First-principles data

| Crystal | Space group | Case | Method | ²⁷Al nuclear quadrupole coupling constant (NQCC) [MHz] | Local spin population from Voronoi analysis [electrons] |
|---|---|---|---|---|---|
| alpha-aluminium oxide | R-3c, #167 | Hf_Al, charge 0, spin 1/2, about C3 symmetry, nucleus: Al with 6 O at 1.85 to 1.99 Å, 5.02 Å from the atom with the most spin, mean of 3 alike | r²SCAN on HSE06 geometries | 2.36 | 0.002 |
| wurtzite aluminium nitride | P6_3mc, #186 | nearest-neighbor V_N–O_N pair, charge +1, spin 1/2, about Cs symmetry, nucleus: Al with 3 N at 1.87 to 1.90 Å, 3.1 Å from the atom with the most spin, mean of 2 alike | r²SCAN on HSE06 geometries | 8.85 | 0.145 |